Calculated properties

Rb3PrNd2Te6 (C2/m); r²SCAN+rVV10; m_e*: 0.49 m_e
orthorhombic La₂NiPdGe₄ (Amm2, no. 38); r2SCAN; occupation n_5d per La atom: 2.2; E_F-referenced center of mass of the occupied La 5d partial DOS: -2.58 eV; occupation n_4f per La atom: 0.2; E_F-referenced center of mass of the occupied La 4f partial DOS: -1.75 eV; occupation n_3d per Ni atom: 8.9; E_F-referenced center of mass of the occupied Ni 3d partial DOS: -2.10 eV